{"compound": "Y-Hf-Rh compound YHf4Rh5", "space_group": "P4/mmm", "method": "DFT-r2SCAN", "V_zz(Y) [×10²¹ V/m²]": -9.47, "(V_xx − V_yy)/V_zz at the Y site": 0.00}
{"compound": "Y2Ni3AuGa4", "space_group": "P-4m2", "method": "DFT-r2SCAN", "average volume per atom [Å³ per atom]": 16.8}
{"compound": "hafnium tantalum carbide (HfTa5C4)", "space_group": "C2/m", "method": "DFT-r2SCAN", "average Bader charge of Hf [e]": 1.98, "average Bader charge of Ta [e]": 1.24, "average Bader charge of C [e]": -2.05}
{"compound": "BrF2Rb3", "space_group": "Immm", "method": "r²SCAN+rVV10", "V_zz(Br) [×10²¹ V/m²]": 1.55, "(V_xx − V_yy)/V_zz at the Br site": 0.11, "Br quadrupolar coupling constant C_Q (absolute value) [MHz]": 11.5, "highest NQR transition frequency for Br [MHz]": 5.78, "V_zz(F) [×10²¹ V/m²]": 0.30, "(V_xx − V_yy)/V_zz at the F site": 0.12}
{"compound": "Ba6Ti5OS15", "space_group": "C2221", "method": "r²SCAN + spin-orbit coupling", "valence-band spin-splitting energy [meV]": 0.00, "valence-band spin-splitting coefficient α [eV Å]": 0.09, "energy separation of the spin-split conduction bands [meV]": 0.00}
{"compound": "ZrTiZn6", "space_group": "P-6m2", "method": "DFT-r2SCAN", "Zr-4d N(E_F) per eV per Zr atom": 1.13, "Ti-3d N(E_F) per eV per Ti atom": 1.81, "Zn-3d N(E_F) per eV per Zn atom": 0.017}
{"compound": "C5H5NICl (pyridine iodine monochloride)", "space_group": "P-1", "method": "r²SCAN+rVV10", "convex hull distance ΔE_hull [meV/atom]": 245, "atomization energy per atom [eV/atom]": 4.55, "mass density [g cm⁻³]": 2.24, "ΔE_f with SOC [eV/atom]": -0.104}
{"compound": "BiCLa2Mg", "space_group": "P4/mmm", "method": "r²SCAN+rVV10", "interband ε_2 at 3 eV": 12, "interband ε_2 at 5 eV": 9.1}